DFT results

electron-impact ion-pair formation from gas-phase SiH₃Br giving SiH₂Br⁺ and H⁻ / ωB97M-V//ωB97X-D3(BJ) (remark: not checked against measurements) / thermochemical threshold energy at 0 K: 10.79 eV
decomposition of adsorbed HCOOH to adsorbed HCO and adsorbed OH on Mo(110) with 7.1 preadsorbed F atoms per nm², 1.12 nm² surface supercell / rev-vdW-DF2 (remark: not checked against measurements; the layer rearranges into a higher form than its reference, and a lower one may exist) / reaction energy (each species adsorbed separately): -1.14 eV
amorphous In-Ga-Zn oxide (In:Ga:Zn = 1:2:1), Ga atom (bonded to 4 O; 2.54 Å from the defect) at interstitial H (charge +1; as a hydroxyl; nearest metals In at 2.5 Å, Ga at 2.5 Å, In at 2.6 Å, Ga at 3.0 Å and Ga at 3.0 Å) / r²SCAN (remark: such values missed their lab check; a learned potential made the glass; includes a lasting rearrangement of the glass) / quadrupole coupling C_Q of ⁷¹Ga: -20.1 MHz / field-gradient asymmetry η: 0.67
amorphous Si₃N₄, surface groups: 4.3 NH₂/nm² + 4.3 NH/nm², reaction N-H* + MoO2Cl2 → N-MoO2Cl* + HCl at a full inhibitor layer of butanoic acid (bound by nPrCOOH + NH2* → C4H7O2* + NH3; 4.3 per nm²), less one molecule per cell,, 1.16 nm² periodic slab, gas held at 10 Pa / transition-state theory on optB88-vdW//r2SCAN+rVV10 (remark: not checked against measurements; its edge-sharing tetrahedra may be unusually reactive; one patch of a glass that a learned potential made; the slab has a lower form; with estimated vibrations) / Arrhenius activation energy of the reaction from the adsorbed state (400 °C): 1.42 eV / log10 of the rate constant of the reaction from the adsorbed state in s⁻¹ (400 °C): 2.6 / log10 of the reverse rate constant in s⁻¹ (400 °C): 10.6 / log10 of the reaction probability per collision (400 °C): -8.6
gaseous AsH2, name: arsenic dihydride / ωB97M-V//ωB97X-D3(BJ) / As 4p share of the orbital emptied by vertical ionization: 99 % / root-mean-square radius of the orbital emptied by vertical ionization: 1.5 Å
Y-substituted wurtzite GaN (16.7% cation-site substitution), (0001)-oriented film at -2% biaxial strain, single Ga₄₀Y₈N₄₈ special quasirandom structure / DFT-LDA (remark: not checked against measurements) / longitudinal sound speed along c at open circuit: 7.32 km/s
perovskite-type SrTiO₃ with 2 Ta on the Ti sublattice and 1 vacancy on the Sr sublattice per 4 formula units, stress-free C2 cell, most stable ordering found, pseudocubic frame with a ≤ b ≤ c / r2SCAN+rVV10 (remark: not checked against measurements; the cell is polar, so this may be a frozen ferroelectric's response; its symmetry isn't settled; omits the quantum motion that keeps real SrTiO3 non-polar; includes local shifts around the defects) / ionic polarization from formal charges: 3.8 μC/cm²
clean Ru(0001), reaction [C4H9N]H* + Hf(NMe2)4 → [C4H9N]Hf(NMe2)3* + HNMe2 (Hf(NMe2)4 = tetrakis(dimethylamido)hafnium) at a full inhibitor layer of butylamine (bound by BuNH2 → C4H10N* + ½ H2; 2.5 per nm²), 1.57 nm² surface unit cell / r2SCAN+rVV10 (remark: not checked against measurements; an unconfirmed saddle) / transition-state energy (relative to the separated reactants): 0.10 eV / activation barrier (from the adsorbed state): 1.10 eV
chlorine transfer from adsorbed SiCl₂N(C(CH₃)(NCH₃))(CH₃) to the Ni/Si-terminated NiSi(111) surface leaving adsorbed SiClN(C(CH₃)(NCH₃))(CH₃) / harmonic transition-state theory on r2SCAN+rVV10//rev-vdW-DF2 (remark: the same calculation in rev-vdW-DF2 missed its lab check on barriers) / log10 of the forward rate constant in s⁻¹ (200 °C): 7.8 / log10 of the forward rate constant in s⁻¹ (300 °C): 9.0 / log10 of the forward rate constant in s⁻¹ (400 °C): 9.8 / log10 of the backward rate constant in s⁻¹ (300 °C, per site at unit coverages): 5.9
the gas-phase dissociative electron attachment e⁻ + RuO2F2 → RuO2F⁻ + F / B2GP-PLYP-D3(BJ)//ωB97X-D3(BJ) (remark: not checked against measurements) / thermochemical threshold energy at 0 K: 0.26 eV
P42/nmc-phase HfO₂ whose cation sites are 6.25% Sc and whose O sites are 1.56% vacant, the vacancies compensating the dopant, on a (001) polar-phase template at 0% epitaxial strain, in its own energetically favored orientation, one Hf₃₀Sc₂O₆₃ quasirandom configuration / DFT-LDA (remark: not checked against measurements; the tetragonal cell is distorted, and is tetragonal only on average) / shortest edge of the pseudocubic cell: 4.977 Å / middle edge of the pseudocubic cell: 5.026 Å / longest edge of the pseudocubic cell: 5.174 Å
untwisted (0°) bilayer InSe under in-plane interlayer translation from AbbA BccB to AbbA CaaC, site order: bottom to top, uppercase = anion / optB86b-vdW (remark: not checked against measurements; sensitive to the choice of valence shells) / energy of a shear domain wall (Frenkel-Kontorova model): 0.641 eV/nm / energy of a tensile domain wall (Frenkel-Kontorova model): 1.063 eV/nm / width of a tensile domain wall (Frenkel-Kontorova model): 5.57 nm